crystal & space group & system & functional & remark & result \\
\hline
In2Al3As4Sb & #44 & - & GGA-PBEsol & - & Voigt–Reuss–Hill shear modulus 31.53 GPa; Hill-averaged Young's modulus 80.73 GPa; Poisson's ratio (Voigt–Reuss–Hill average) 0.280; Vickers hardness (empirical model) 4.762 GPa; polycrystalline P-wave velocity 4.713 km s⁻¹ \\
Rh3Pd5 & #119 & - & PET-OMAD-S (machine-learned potential) & - & Voigt–Reuss–Hill shear modulus 82.53 GPa; Hill-averaged Young's modulus 220.6 GPa; C11 298.6 GPa; C12 189.1 GPa; C13 187.5 GPa; C33 299.8 GPa \\
Cs2PbF6 & #225 & - & GGA-PBEsol & - & Voigt–Reuss–Hill shear modulus 5.01 GPa; Hill-averaged Young's modulus 13.31 GPa; C11 19.66 GPa; C12 9.51 GPa; C44 4.97 GPa \\
Sc8Sn4TeSe3 & #166 & - & GGA-PBEsol & - & Voigt–Reuss–Hill shear modulus 24.25 GPa; Hill-averaged Young's modulus 65.38 GPa; C11 91.01 GPa; C12 54.79 GPa; C13 63.11 GPa; C33 106.8 GPa \\
CoCuAl5 & R3m & - & EAM (force field) & doubtful: it relaxed to a cell whose proportions differ from the given one's by over 8% & Voigt–Reuss–Hill shear modulus 37.27 GPa; Hill-averaged Young's modulus 98.45 GPa; C11 153.2 GPa; C12 71.17 GPa; C13 60.03 GPa; C33 137.9 GPa \\
Rb2SiH6 & #225 & - & PET-MAD-S 1.6 (machine-learned potential) & - & Voigt–Reuss–Hill shear modulus 6.54 GPa; Hill-averaged Young's modulus 17.58 GPa; C11 27.96 GPa; C12 14.09 GPa; C44 6.30 GPa; Poisson's ratio (Voigt–Reuss–Hill average) 0.343 \\
ScMo2AlIn3 & #65 & Cmmm atomic arrangement with 50% mixed pairs & PET-OMat-S (machine-learned potential) & - & Voigt–Reuss–Hill shear modulus 61.81 GPa; Hill-averaged Young's modulus 157.3 GPa; highest Gamma-point phonon wavenumber of the calculated cell 297.1 cm-1; energy relative to the Fmm2 ordering -1.033 meV atom⁻¹; Poisson's ratio (Voigt–Reuss–Hill average) 0.272; polycrystalline P-wave velocity 5.162 km s⁻¹ \\
K2CaHfSe4 & P2/m & - & PET-MAD-S 1.6 (machine-learned potential) & - & Voigt–Reuss–Hill shear modulus 27.13 GPa; Hill-averaged Young's modulus 66.22 GPa; Poisson's ratio (Voigt–Reuss–Hill average) 0.220; polycrystalline P-wave velocity 4.059 km s⁻¹; polycrystalline shear wave velocity 2.431 km s⁻¹; Debye temperature Θ_D from the average sound velocity 264.7 K \\
MgMnCoPt & P-43m & - & MACE-MPA-0 (machine-learned potential) & - & Voigt–Reuss–Hill shear modulus 51.64 GPa; Hill-averaged Young's modulus 138.0 GPa; highest Gamma-point phonon wavenumber of the calculated cell 334.1 cm-1; energy relative to the F-43m ordering 2.139 meV atom⁻¹; Poisson's ratio (Voigt–Reuss–Hill average) 0.337 \\
Sc2SbS & #166 & - & SevenNet-l3i5 (machine-learned potential) & - & Voigt–Reuss–Hill shear modulus 33.58 GPa; Hill-averaged Young's modulus 89.52 GPa; C11 129.6 GPa; C12 56.63 GPa; C13 76.87 GPa; C33 125.3 GPa \\
MnIr3Ga4 & Im-3m & - & PET-OMat-S (machine-learned potential) & not the ground state & Voigt–Reuss–Hill shear modulus 61.01 GPa; Hill-averaged Young's modulus 163.1 GPa; C11 221.1 GPa; C12 139.0 GPa; C44 79.60 GPa; Poisson's ratio (Voigt–Reuss–Hill average) 0.337 \\
Ti3IrN & Pm-3m & - & PET-OMat-S (machine-learned potential) & - & Voigt–Reuss–Hill shear modulus 57.50 GPa; Hill-averaged Young's modulus 157.4 GPa; C11 300.6 GPa; C12 149.6 GPa; C44 47.87 GPa; Poisson's ratio (Voigt–Reuss–Hill average) 0.369 \\